wurtzite BN was studied in DFT-PBE, where its lowest q = 0 optical phonon frequency ν$_{opt}$ (minus sign if imaginary) equals 474.9 cm⁻¹.

DyNbS$_{4}$ (I$\bar{4}$m2, tetragonal) was studied in MACE-MPA-0 (machine-learned potential), where its lowest q = 0 optical phonon frequency ν$_{opt}$ (minus sign if imaginary) equals -193.6 cm⁻¹.

PtCoSi (P63/mmc) was studied in SevenNet-l3i5 (machine-learned potential), where its lowest q = 0 optical phonon frequency ν$_{opt}$ (minus sign if imaginary) equals -122.8 cm⁻¹.

Within DFT-PBEsol, smithsonite (ZnCO3) (R-3c) (+1.6% biaxial strain in the (0001) plane, other dimensions held) is found to have a lowest q = 0 optical phonon frequency ν$_{opt}$ (minus sign if imaginary) of 138.5 cm⁻¹, an orientationally averaged electronic relative permittivity ε$_{r}$,∞ of 3.512, a direction-averaged n(0) of 1.874 and a birefringence Δn (n$_{e}$ − n$_{o}$) of -0.264. When unstrained ZnCO3 (R-3c) is measured, the refractive index is 1.7. When unstrained ZnCO3 (smithsonite, R-3c) is measured, the size of the birefringence is 0.228 (at 589 nm).

HfZrSe$_{4}$ (P$\bar{3}$m1, trigonal) (under biaxial strain of +2% in the (0001) plane) was studied in PBE+D3(BJ), where its lowest q = 0 optical phonon frequency ν$_{opt}$ (minus sign if imaginary) equals 25.75 cm⁻¹.

Within PET-OMat-S (machine-learned potential), La$_{2}$NAs (P3m1, trigonal) is found to have a lowest q = 0 optical phonon frequency ν$_{opt}$ (minus sign if imaginary) of 39.57 cm⁻¹.

Within Stillinger-Weber (force field), HgZn$_{3}$S$_{3}$Te (Cm, monoclinic) is found to have a lowest q = 0 optical phonon frequency ν$_{opt}$ (minus sign if imaginary) of 61.28 cm⁻¹.

wurtzite BP (at p = 5 GPa) was studied in PET-MAD-S 1.6 (machine-learned potential), where its lowest q = 0 optical phonon frequency ν$_{opt}$ (minus sign if imaginary) equals 227.8 cm⁻¹.

Within PET-MAD-S 1.6 (machine-learned potential), Ge$_{2}$SSe$_{3}$ (C2, monoclinic) (-1.6% strain applied along the [001] axis) is found to have a lowest q = 0 optical phonon frequency ν$_{opt}$ (minus sign if imaginary) of 60.07 cm⁻¹.

Within DFT-PBEsol, YLuO$_{3}$ (P3m1, trigonal) is found to have a lowest q = 0 optical phonon frequency ν$_{opt}$ (minus sign if imaginary) of 122.8 cm⁻¹, an orientationally averaged electronic relative permittivity ε$_{r}$,∞ of 4.440, a direction-averaged n(0) of 2.107 and a birefringence Δn (n$_{e}$ − n$_{o}$) of -0.036.

Within DFT-PBE, B$_{5}$AlN$_{6}$ (P31m, trigonal) is found to have a lowest q = 0 optical phonon frequency ν$_{opt}$ (minus sign if imaginary) of 384.4 cm⁻¹, an orientationally averaged electronic relative permittivity ε$_{r}$,∞ of 4.671, a direction-averaged n(0) of 2.161 and a birefringence Δn (n$_{e}$ − n$_{o}$) of 0.018.

Within GFN1-xTB (tight binding), V$_{2}$CN (P4/mmm, tetragonal) ((110) biaxial strain, ε$_{∥}$ = -2.4%, ε$_{⊥}$ = 0) is found to have a lowest q = 0 optical phonon frequency ν$_{opt}$ (minus sign if imaginary) of 130.7 cm⁻¹.